First-principles data

| formula | symmetry | functional | shear modulus [GPa] | Young's modulus [GPa] |
|---|---|---|---|---|
| KPt2In2 | I4/mmm | r2SCAN+rVV10 | 20 | 50 |
| trigonal Li2 Se12 Ta7 | #162 | r²SCAN | 51 | 123 |
| orthorhombic Pd2 Y1 Zr1 | #38 | r²SCAN | 28 | 79 |
| monoclinic Hg1 In15 O24 | #13 | r²SCAN | 61 | 162 |
| trigonal As1 In1 Mg1 Te1 | #156 | r2SCAN+rVV10 | 19 | 51 |
| hexagonal Cs1 P1 Sn1 | #186 | r²SCAN | 18 | 46 |
| Hf3CoPt2SnSb2 | Imm2 | r²SCAN | 64 | 167 |
| monoclinic Cs1 Sc3 Te5 | #12 | r²SCAN | 18 | 44 |
| monoclinic Al1 Be1 Cu1 Hg1 Te4 | #7 | r²SCAN | 26 | 66 |
| hexagonal As3 Ni4 P2 | #187 | r²SCAN | 53 | 141 |
| rhombohedral Ca5 In2 O6 | #166 | r²SCAN | 36 | 90 |
| W2Te2SeS | P21 | r2SCAN+rVV10 | 25 | 64 |
| tetragonal Fe1 Ge2 Ni1 Ta2 | #122 | r²SCAN | 108 | 274 |
| orthorhombic N4 Th1 Zr2 | #62 | r²SCAN | 97 | 250 |
| tetragonal Cu2 S4 Si1 Sr1 | #121 | r²SCAN | 23 | 62 |
| monoclinic B2 C1 Hg1 K1 N1 | #8 | r2SCAN+rVV10 | 26 | 65 |
| tetragonal Ca1 Gd2 O3 | #139 | r²SCAN | 87 | 216 |
| hexagonal Sc4C2SbHF | #186 | r²SCAN | 70 | 174 |
| hexagonal C4 Ca1 Zn1 | #191 | r2SCAN+rVV10 | 69 | 169 |
| monoclinic Ga2 Mg1 Te4 | #7 | r2SCAN+rVV10 | 17 | 43 |
| triclinic La2 O4 | #2 | r²SCAN | 29 | 79 |
| triclinic C5 Sc4 Ta2 | #1 | r²SCAN | 135 | 318 |
| tetragonal Cr3 Ge1 Hg1 Ru2 | #129 | r²SCAN | 55 | 141 |
| tetragonal Nb1 Ni1 Pt2 | #139 | r2SCAN+rVV10 | 119 | 310 |
| LaFe4P12 | Im-3 | r²SCAN | 130 | 309 |
| orthorhombic Al3 N4 Sc1 | #65 | r²SCAN | 195 | 465 |
| orthorhombic C2 Si1 Ti4 | #63 | r²SCAN | 123 | 304 |
| monoclinic Cu5 F2 Li1 Na4 O6 | #11 | r²SCAN | 24 | 60 |
| Li3CuAl4Si8O24 | P2 | r²SCAN | 85 | 213 |
| rhombohedral N2 Na1 O2 Zr3 | #166 | r²SCAN | 95 | 237 |
| tetragonal Ag2 Be1 Se4 Si1 | #82 | r2SCAN+rVV10 | 16 | 44 |
| orthorhombic As2 Ga4 O9 | #55 | r2SCAN+rVV10 | 59 | 151 |